Calculations on the 10 non-hydroxyl O atoms (those within 4 Å of the defect) at interstitial H (charge -1; as a hydroxyl; nearest metals In at 2.6 Å, In at 2.8 Å, In at 2.8 Å, In at 2.8 Å and In at 3.2 Å) in amorphous indium zinc oxide with an atomic In:Zn ratio of 2:1 with r2SCAN (remark: not checked against measurements; a learned potential made the glass; it may ionize in a larger cell; metals trap two of the electrons, and in HSE06 such forms are almost never as stable as charge +1; includes a lasting rearrangement of the glass; without the cell's charged background, about 0.2 eV higher per unit of positive charge) yield an average initial-state O 1s core-level binding energy shift relative to the same atoms in the defect-free structure of -0.13 eV.

Calculations on the elementary step N2* → 2N* on the Pt(111) surface with rev-vdW-DF2 yield a N···N distance in the TS, breaking bond of 1.85 Å, a TS imaginary mode frequency with a frozen slab (absolute value) of 504 cm-1, a q_ads(TS), net Bader charge of -0.90 e and a ΔZPE‡ (forward) of -0.07 eV.